Simulation summary

1. monoclinic OsGaO4 in P21/c: DFT (r2SCAN) density 8.581 g/cm³, mean distance to the nearest neighbour 1.938 Å, lattice constant a 5.461 Å, lattice constant b 4.512 Å, lattice constant c 5.476 Å, β of the conventional cell 111.7 °
2. trigonal In3BN2P2 in P3m1: DFT (PBEsol) energy of formation 0.02 eV per atom
3. orthorhombic dicalcium aluminate (Ca2Al2O5) in Immm: hybrid DFT (HSE06) computed band gap 3.79 eV
4. cubic LaPt4Ag in F-43m: PET-OMat-S (machine-learned potential) shear modulus (Hill average) 58.94 GPa, Young's modulus (Hill average) 156.2 GPa, elastic constant C11 212.9 GPa, elastic constant C12 116.1 GPa, elastic constant C44 67.26 GPa, Poisson's ratio (Hill average) 0.325
5. trigonal Hf4Sb2AsP in P-3m1: DFT (r2SCAN) energy of formation -1.01 eV per atom
6. tetragonal Cs2PtF5 in P4/mmm: r²SCAN+rVV10 density of states within about 0.2 eV of the Fermi level 0.061 states/eV per atom
7. monoclinic ZrMoSn2S8 in C2/m, uniaxial strain ∥ [100]: -2.4%: DFT (PBEsol) density of states within about 0.4 eV of the Fermi level 0.444 states/eV per atom, energy relative to the unstrained cell 2.859 meV/atom, uniaxial stress, positive in tension -1.563 GPa
8. tetragonal Mg3HgN2O in P4/mmm: hybrid DFT (HSE06) energy of formation -0.93 eV per atom
9. triclinic C13H6S12 in P-1: rVV10 lattice constant a 6.361 Å, lattice constant b 9.058 Å, lattice constant c 17.30 Å, density 1.959 g/cm³, mean distance to the nearest neighbour 1.438 Å
10. trigonal Mo2IrO6 in P-3m1: DFT (PBEsol) (remark: not the ground state; without LO-TO splitting) top optical phonon 595 cm⁻¹
11. monoclinic Sc4AsTe4 in C2/m: DFT (r2SCAN) elastic Debye temperature 292.2 K
12. orthorhombic MnAu2Ga in Pmmm: DFT (r2SCAN) volume 16.5 Å³ per atom
13. trigonal Au3Ag4Zn2In3 in P3m1: r²SCAN+rVV10 density of states within about 0.4 eV of the Fermi level 0.263 states/eV per atom
14. orthorhombic W5Sn in Cmmm: DFT (PBEsol) volume 16.3 Å³ per atom
15. trigonal Fe5Ge in P-3m1, +0.5% equibiaxial strain in (11-20): DFT (r2SCAN) net moment 2.05 μB per atom
16. triclinic CuAgSb2O4 in P1: B1WC computed band gap 2.56 eV
17. monoclinic ZrMnO4 in P21/c, under 3 GPa pressure: AK13 largest spin moment on one atom 2.902 μB
18. monoclinic LaAg5Se4 in C2/m, +0.8% equibiaxial strain in (100): DFT (r2SCAN) (remark: doubtful: the gap is so narrow that the bands may be crossed or inverted) computed band gap 0.10 eV
19. trigonal Co3Pd2Ge3 in P3m1: DFT (PBEsol) net moment 0.26 μB per atom
20. orthorhombic Cd3HgSe2Te2 in Amm2: Stillinger-Weber (force field) (remark: without LO-TO splitting) top optical phonon 238 cm⁻¹
21. tetragonal Ba4SbTe2F in I4/mmm: DFT (PBEsol) (remark: doubtful: the gap is so narrow that the bands may be inverted) hole mass (harmonic mean over directions) 0.250 m_e
22. monoclinic CdZn4Se3Te2 in Cm: AM05 energy of formation -0.44 eV per atom
23. cubic Cr3Au in Pm-3n: DFT (r2SCAN) energy of formation 0.57 eV per atom
24. trigonal In3AlP3As in P3m1: DFT (PBEsol) mean electron mass 0.07 electron masses